6-cation-layer unsupported (101) slab of anatase TiO$_2$ (space group I41/amd), 2×1 cell, bare, doped with 2 Ga for Ti and 1 O vacancy per 39 Å² cell, dopants in the outermost cation layer; one-shot HSE06 on r²SCAN+rVV10 orbitals and geometries (remark: not checked against measurements); solution energy (taking up β-Ga2O3 and giving off rutile TiO2): 0.629 eV per Ga
a (001) superlattice of perovskite BaTiO3 and BaSnO3, 3 and 1 cation planes in turn, stress-free, space group Amm2, pseudocubic axes a ≤ b; PBEsol (remark: not checked against measurements); average a-axis polar displacement of titanium atoms: 0.140 angstrom; average polar shift of Ti in the b direction: 0.140 angstrom; average c-axis polar displacement of titanium atoms: 0.000 angstrom
antipolar orthorhombic Pbca Hf$_{0.5}$Zr$_{0.5}$O$_2$ with a gadolinium cation fraction of 12.5% and a compensating oxygen-vacancy concentration of 3.12% of O sites, clamped to the polar phase's (111) plane at 0% biaxial strain, in its own lowest orientation, one quasi-random Hf14Zr14Gd4O62 cell; r2SCAN (remark: not checked against measurements); min(a$_{pc}$, b$_{pc}$, c$_{pc}$): 5.087 angstrom; b$_{pc}$ (a$_{pc}$ ≤ b$_{pc}$ ≤ c$_{pc}$): 5.156 angstrom; maximum pseudocubic lattice parameter: 5.261 angstrom
R3m InGaZnO$_4$ with 25% of the In atoms replaced by Pb (3.1×10²¹ cm⁻³), crystal with Ga and Zn in separate layers, periodic array of neutral dopants, at the undoped r2SCAN lattice, no spin-orbit coupling; TASK on r²SCAN geometries (remark: not checked against measurements; its carriers are neither clearly free nor bound); E$_V$(doped) − E$_V$(undoped) with the host cores aligned: -0.006 eV; Bloch spectral weight of the VB edge: 99 %; VBM weight on Pb: 0.1 %; valence band edge spin splitting (minority minus majority): 0.009 eV
the reaction MoO2Cl2* → MoO2Cl* + Cl* on Si-terminated Mo3Si(110) precovered with 14.8 H per nm², 1.35 nm² cell; r²SCAN+rVV10//rev-vdW-DF2 (remark: the same calculation in rev-vdW-DF2 missed its lab check on clean surfaces' barriers; the layer rearranges into a higher form than its reference, and a lower one may exist); transition-state energy relative to the gas-phase reactant: -2.42 eV; ΔE$_a$,app (covered − clean), with gas-phase reference states: 0.47 eV
SiH$_2$CH$_3$ adsorbed on Si-terminated PtSi(011) (axes b < a < c) precovered with 17.7 Pt per nm², 1.58 nm² cell; r²SCAN+rVV10//rev-vdW-DF2 (remark: the same calculation in rev-vdW-DF2 missed its lab check on clean surfaces; an adsorbed state may be short-lived); formation energy referenced to gas-phase CH$_4$, SiH$_4$ and H$_2$: -1.11 eV; coverage-induced change in adsorption energy from the clean surface (positive if weaker): -0.19 eV
Fd-3m diamond doped to a level of 5.5×10²¹/cm³ by replacing 3.12% of its C with N, periodic array of neutral dopants, at the undoped r2SCAN lattice, site symmetry 3m, no spin-orbit coupling; TASK on r²SCAN geometries (remark: not checked against measurements; one dopant per cell can't show mixed charge states); free carriers per dopant in the host bands: 0.00
hydroxylated monoclinic ZrO$_2$(-111), with 4.5 bridging OH per nm², reaction O-H* + Zr(MeCp)2Me(OMe) → O-Zr(MeCp)2Me* + MeOH (first ligand exchange), 1.33 nm² cell; rev-vdW-DF2//r²SCAN+rVV10 (remark: not checked against measurements); E(separated products) − E(separated reactants): -0.73 eV; reaction energy ΔE$_r$ before product desorption, referenced to the separated reactants: -0.98 eV; ΔE for desorption of the volatile product: 0.25 eV
gas-phase dissociation CrO2(OiPr)2⁺ → CrO(OiPr)2 + O⁺; ωB97M-V//ωB97X-D3(BJ) (remark: not checked against measurements; the double hybrid and the other functionals disagree; the ion is at best metastable); ΔE of dissociation at 0 K: 8.29 eV
HfO$_2$:(Y,Mo) in the polar Pca2₁ phase, on 12.5% and 6.25% of cation sites respectively, stress-free, one quasi-random Hf26Y4Mo2O64 cell, single domain, axis 1 the long one and 3 along the polarization as counted from fluorite; r2SCAN (remark: not checked against measurements); piezoelectric strain constant d$_{33}$: -2.3 pm/V; piezoelectric strain constant d$_{31}$: -7.4 pm/V; piezoelectric strain constant d$_{32}$: -1.6 pm/V; piezoelectric strain constant d$_{15}$: -5.5 pm/V; piezoelectric strain constant d$_{24}$: 6.9 pm/V; film piezoelectric modulus d33,f under substrate clamping, along c: -4.48 pm/V
bare (110)-oriented Mo, band of the antisymmetric deformation of CH3 bonded to O (2 modes per cell) at the reacting site before the step OMe* → H2C=O* + H* (earlier: OMe is adsorbed alone), 1.1 nm² cell; r²SCAN+rVV10 (remark: not checked against measurements); per-cell infrared absorption intensity for light polarized normal to the surface: 0.1 km/mol
a-Ga-Zn-O (cation ratio Ga:Zn = 1:1), O atom (neighbours Zn at 1.88 Å (which has 4 O), Ga at 1.88 Å (4 O), Zn at 2.07 Å (3 O), Zn at 2.25 Å (4 O); 2.67 Å from the defect) at interstitial H (charge -1; as H on metal; nearest metals Zn at 1.6 Å, Zn at 1.8 Å, Ga at 2.9 Å, Zn at 3.2 Å and Zn at 3.3 Å); HSE06 on r²SCAN geometries (remark: such values missed their lab check; a learned potential made the glass; usually not the lowest form at this charge; the sign means little, as η is near 1); NQCC C_Q for ¹⁷O: 4.29 MHz; η$_Q$: 0.95
Co(CO)$_4$ on Si-terminated CoSi$_2$(111) with 5.4 I atoms per nm² preadsorbed, 1.12 nm² cell; rev-vdW-DF2; total net Bader charge summed over the adsorbate atoms: -1.03 e; adsorption-induced work function change: 0.20 eV; maximum harmonic vibrational wavenumber of the adsorbate: 2024 cm⁻¹
zincblende InP (F-43m, #216), N$_{P}$-P$_{In}$ associate, charge +1, spin 1/2, about C3v symmetry; HSE06 (remark: this charge is never the stable one); total net spin on indium atoms: -0.03 electrons; total net spin on nitrogen atoms: 0.87 electrons; total net spin on phosphorus atoms: 0.15 electrons
H/Si(100)-(2×1) with one H at each end of every dimer, reaction Si-H* + P(NMe2)3 → Si-P(NMe2)2* + HNMe2 (ligand exchange on a hydrogen-ended surface), 1.18 nm² cell; r²SCAN+rVV10 (remark: not checked against measurements); energy of adsorption of the unreacted species (exothermic taken as negative): -0.51 eV; E(separated products) − E(separated reactants): -0.32 eV; final-state energy with the by-product desorbed, referenced to the isolated reactants (best site found): -0.43 eV
ordered Hf$_{0.5}$Zr$_{0.5}$O$_2$ (Pc, #7), Ga$_{Hf}$-N$_{O}$ associate, polar orthorhombic phase, Hf and Zr in alternate (001) planes, charge -1, spin 1/2, on the O site with 2 Hf and 1 Zr at a mean 2.11 Å, about C1 symmetry, nucleus: O with 1 Hf at 2.03 Å and 2 Zr at 2.03 to 2.13 Å, 2.91 Å from the atom with the most spin; HSE06 (remark: this charge is never the stable one); ¹⁷O principal hyperfine coupling constant (smallest in magnitude): -3.97 MHz; intermediate-magnitude principal value of the ¹⁷O hyperfine tensor: -4.05 MHz; ¹⁷O A-tensor eigenvalue of largest magnitude: -12.4 MHz; core spin-polarisation contribution to A$_{iso}$(¹⁷O): 2.02 MHz